aqueous conversion of [Mn(C2O4)(OH)(H2O)3]⁻ (octahedral, sextet, ligand bound by 2 carboxyl O) to [Mn(C2O4)(OH)(H2O)]⁻ (tetrahedral, sextet, ligand bound by 2 carboxyl O), balanced by liquid water; ligand, in any protonation state: oxalate; LC-ωPBE-D3(BJ)/SMD//B3LYP-D4 with no outer waters (remark: not checked against measurements); standard Gibbs energy change at 25 °C -3.5 kJ/mol
aqueous conversion of [Cd(C2H7NO)2(H2O)2]²⁺ (distorted octahedral, singlet, ligand bound by 2 alcohol OH and 2 amine N, protonated at coordinated alcohol O ×2) to [Cd(C2H7NO)2(H2O)]²⁺ (square pyramidal, singlet, ligand bound by 2 alcohol OH and 2 amine N, protonated at coordinated alcohol O ×2), balanced by liquid water; ligand, in any protonation state: ethanolamine; PBE0-D3(BJ)/SMD//B3LYP-D4 with no outer waters (remark: not checked against measurements); standard Gibbs energy change at 25 °C 3.5 kJ/mol
aqueous conversion of [WO(C2O4)3]²⁻ (pentagonal bipyramidal, singlet, ligand bound by 6 carboxyl O) to [WO(C2HO4)(C2O4)2(OH)]²⁻ (pentagonal bipyramidal, singlet, ligand bound by 5 carboxyl O, protonated at carboxyl O), balanced by liquid water; ligand, in any protonation state: oxalate; ωB97M-V/SMD//B3LYP-D4 with no outer waters (remark: not checked against measurements); standard Gibbs energy change at 25 °C 27.2 kJ/mol
aqueous conversion of [ReO3(C4H5O6)(H2O)] (distorted octahedral, singlet, ligand bound by 1 alcohol O and 1 carboxyl O, protonated at alcohol O and carboxyl O ×2) to [ReO2(C4H4O6)(OH)(H2O)] (octahedral, singlet, ligand bound by 1 alcohol O and 1 carboxyl O, protonated at alcohol O and carboxyl O), balanced by liquid water; ligand, in any protonation state: L-tartrate; LC-ωPBE-D3(BJ)/SMD//B3LYP-D4 with no outer waters (remark: not checked against measurements); standard Gibbs energy change at 25 °C 10.0 kJ/mol
aqueous conversion of [Bi(NO3)(OH)(H2O)5]⁺ (distorted pentagonal bipyramidal, singlet, ligand bound by 1 O) to [Bi(NO3)(OH)(H2O)4]⁺ (pentagonal pyramidal, singlet, ligand bound by 1 O), balanced by liquid water; ligand, in any protonation state: nitrate; LC-ωPBE-D3(BJ)/SMD//B3LYP-D4 with no outer waters (remark: not checked against measurements); standard Gibbs energy change at 25 °C -16.6 kJ/mol
aqueous conversion of [Ba(HO2)(H2O)8]⁺ (capped square antiprismatic, singlet, ligand bound by 1 OH, protonated at coordinated O) to [Ba(HO2)(H2O)8]⁺ (capped square antiprismatic, singlet, ligand bound by 1 O, protonated at O), ligand, in any protonation state: peroxide; r2SCAN-D4/SMD//B3LYP-D4 with no outer waters (remark: not checked against measurements); standard Gibbs energy change at 25 °C 5.2 kJ/mol
aqueous conversion of [Fe(C2H7O7P2)(H2O)5]⁺ (octahedral, quintet, ligand bound by 1 phosphoryl O, protonated at alcohol O and phosphoryl O ×3) to [Fe(C2H7O7P2)(H2O)4]⁺ (octahedral, quintet, ligand bound by 2 phosphoryl O, protonated at alcohol O and phosphoryl O ×3), balanced by liquid water; ligand, in any protonation state: 1-hydroxyethane-1,1-diphosphonate; ωB97M-V/SMD//B3LYP-D4 with no outer waters (remark: not checked against measurements); standard Gibbs energy change at 25 °C -10.6 kJ/mol
aqueous conversion of [Sn(C2H8N2)(OH)]⁺ (distorted trigonal pyramidal, singlet, ligand bound by 2 amine N) to [Sn(C2H8N2)(OH)(H2O)]⁺ (seesaw, singlet, ligand bound by 2 amine N), balanced by liquid water; ligand, in any protonation state: ethylenediamine; ωB97M-V/SMD//B3LYP-D4 with no outer waters (remark: not checked against measurements); standard Gibbs energy change at 25 °C 5.9 kJ/mol
aqueous conversion of [Ga(C7H4O3)(H2O)4]⁺ (octahedral, singlet, ligand bound by 1 carboxyl O and 1 phenolic O) to [Ga(C7H5O3)(OH)(H2O)2]⁺ (trigonal bipyramidal, singlet, ligand bound by 1 carboxyl O and 1 phenolic O, protonated at carboxyl O), balanced by liquid water; ligand, in any protonation state: salicylate; r2SCAN-D4/SMD//B3LYP-D4 with no outer waters (remark: not checked against measurements); standard Gibbs energy change at 25 °C 16.1 kJ/mol
the aqueous conversion of [MoO(C6H4O2)(OH)(H2O)] (distorted trigonal bipyramidal, doublet, ligand bound by 2 phenolic O) to [MoO(C6H4O2)(OH)(H2O)2] (octahedral, doublet, ligand bound by 2 phenolic O), balanced by liquid water; ligand, in any protonation state: catecholate; PBE0-D3(BJ)/SMD//B3LYP-D4 with no outer waters (remark: not checked against measurements); standard Gibbs energy change at 25 °C 10.3 kJ/mol
aqueous conversion of [Cr(C2H3O2)2(H2O)4]⁺ (octahedral, quartet, ligand bound by 2 carboxyl O) to [Cr(C2H3O2)2(H2O)3]⁺ (octahedral, quartet, ligand bound by 3 carboxyl O), balanced by liquid water; ligand, in any protonation state: acetate; r2SCAN-D4/SMD//B3LYP-D4 with no outer waters (remark: not checked against measurements); standard Gibbs energy change at 25 °C 10.1 kJ/mol
aqueous conversion of [Zr(C9H6NO)(OH)(H2O)4]²⁺ (distorted pentagonal bipyramidal, singlet, ligand bound by 1 phenolic O and 1 ring N) to [Zr(C9H7NO)(OH)2(H2O)5]²⁺ (dodecahedral, singlet, ligand bound by 1 phenolic O, protonated at ring N), balanced by liquid water; ligand, in any protonation state: 8-hydroxyquinolinate; LC-ωPBE-D3(BJ)/SMD//B3LYP-D4 with no outer waters (remark: not checked against measurements); standard Gibbs energy change at 25 °C 27.5 kJ/mol
aqueous conversion of [Pb(C2H4NO2)2] (distorted seesaw, singlet, ligand bound by 2 amine N and 2 carboxyl O) to [Pb(C2H4NO2)2(H2O)] (square pyramidal, singlet, ligand bound by 2 amine N and 2 carboxyl O), balanced by liquid water; ligand, in any protonation state: glycinate; LC-ωPBE-D3(BJ)/SMD//B3LYP-D4 with no outer waters (remark: not checked against measurements); standard Gibbs energy change at 25 °C 19.1 kJ/mol
the aqueous conversion of [TiCl5(H2O)]²⁻ (octahedral, doublet) to [TiCl5]²⁻ (trigonal bipyramidal, doublet), balanced by liquid water; r2SCAN-D4/SMD//B3LYP-D4 with no outer waters (remark: not checked against measurements); standard Gibbs energy change at 25 °C 8.0 kJ/mol
aqueous conversion of [Mo(C4H3O6)(OH)(H2O)2] (octahedral, triplet, ligand bound by 1 alcohol O and 2 carboxyl O, protonated at alcohol O) to [Mo(C4H4O6)(OH)2(H2O)] (octahedral, triplet, ligand bound by 1 alcohol OH and 2 carboxyl O, protonated at alcohol O and coordinated alcohol O), balanced by liquid water; ligand, in any protonation state: L-tartrate; r2SCAN-D4/SMD//B3LYP-D4 with no outer waters (remark: not checked against measurements); standard Gibbs energy change at 25 °C 12.9 kJ/mol
aqueous conversion of [TeO(C2O4)(OH)4]²⁻ (octahedral, singlet, ligand bound by 1 carboxyl O) to [TeO2(C2O4)(OH)2]²⁻ (octahedral, singlet, ligand bound by 2 carboxyl O), balanced by liquid water; ligand, in any protonation state: oxalate; LC-ωPBE-D3(BJ)/SMD//B3LYP-D4 with no outer waters (remark: not checked against measurements); standard Gibbs energy change at 25 °C 2.1 kJ/mol
aqueous conversion of [Ge(C6H4O2)2(OH)(H2O)]⁻ (octahedral, singlet, ligand bound by 4 phenolic O) to [Ge(C6H4O2)2(OH)]⁻ (trigonal bipyramidal, singlet, ligand bound by 4 phenolic O), balanced by liquid water; ligand, in any protonation state: catecholate; ωB97M-V/SMD//B3LYP-D4 with no outer waters (remark: not checked against measurements); standard Gibbs energy change at 25 °C -20.2 kJ/mol
aqueous conversion of [FeCl3(OH)(H2O)]⁻ (trigonal bipyramidal, sextet) to [FeCl3(OH)]⁻ (tetrahedral, sextet), balanced by liquid water; r2SCAN-D4/SMD//B3LYP-D4 with no outer waters (remark: not checked against measurements); standard Gibbs energy change at 25 °C -21.1 kJ/mol
aqueous conversion of [MoO(C2H6O7P2)(OH)(H2O)2] (distorted octahedral, doublet, ligand bound by 2 phosphoryl O, protonated at alcohol O and phosphoryl O ×2) to [MoO(C2H6O7P2)(OH)(H2O)] (trigonal bipyramidal, doublet, ligand bound by 2 phosphoryl O, protonated at alcohol O and phosphoryl O ×2), balanced by liquid water; ligand, in any protonation state: 1-hydroxyethane-1,1-diphosphonate; ωB97M-V/SMD//B3LYP-D4 with no outer waters (remark: not checked against measurements); standard Gibbs energy change at 25 °C -9.7 kJ/mol
aqueous conversion of [Mn(H2PO4)2(H2O)4] (octahedral, sextet, ligand bound by 2 phosphoryl O, protonated at phosphoryl O ×4) to [Mn(H2PO4)2(H2O)3] (trigonal bipyramidal, sextet, ligand bound by 2 phosphoryl O, protonated at phosphoryl O ×4), balanced by liquid water; ligand, in any protonation state: phosphate; ωB97M-V/SMD//B3LYP-D4 with no outer waters (remark: not checked against measurements); standard Gibbs energy change at 25 °C 17.0 kJ/mol
aqueous conversion of [WO2(C7H4O3)(OH)2]²⁻ (distorted octahedral, singlet, ligand bound by 1 carboxyl O and 1 phenolic O) to [WO2(C7H5O3)(OH)3]²⁻ (octahedral, singlet, ligand bound by 1 carboxyl O, protonated at phenolic O), balanced by liquid water; ligand, in any protonation state: salicylate; LC-ωPBE-D3(BJ)/SMD//B3LYP-D4 with no outer waters (remark: not checked against measurements); standard Gibbs energy change at 25 °C 30.1 kJ/mol
aqueous conversion of [Fe(C6H6O7)(H2O)3] (octahedral, quintet, ligand bound by 1 alcohol OH and 2 carboxyl O, protonated at carboxyl O and coordinated alcohol O) to [Fe(C6H6O7)(H2O)4] (octahedral, quintet, ligand bound by 1 alcohol OH and 1 carboxyl O, protonated at carboxyl O and coordinated alcohol O), balanced by liquid water; ligand, in any protonation state: citrate; LC-ωPBE-D3(BJ)/SMD//B3LYP-D4 with no outer waters (remark: not checked against measurements); standard Gibbs energy change at 25 °C 18.8 kJ/mol
aqueous conversion of [Co(C2HO4)(H2O)5]²⁺ (octahedral, singlet, ligand bound by 1 carboxyl O, protonated at carboxyl O) to [Co(C2H2O4)(OH)(H2O)3]²⁺ (octahedral, quintet, ligand bound by 2 carboxyl O, protonated at carboxyl O ×2), balanced by liquid water; ligand, in any protonation state: oxalate; r2SCAN-D4/SMD//B3LYP-D4 with no outer waters (remark: not checked against measurements); standard Gibbs energy change at 25 °C 50.9 kJ/mol
aqueous conversion of [Cu(C5H7O2)2(H2O)2] (octahedral, doublet, ligand bound by 4 carbonyl O) to [Cu(C5H7O2)2(H2O)] (square pyramidal, doublet, ligand bound by 4 carbonyl O), balanced by liquid water; ligand, in any protonation state: acetylacetonate; r2SCAN-D4/SMD//B3LYP-D4 with no outer waters (remark: not checked against measurements); standard Gibbs energy change at 25 °C -7.7 kJ/mol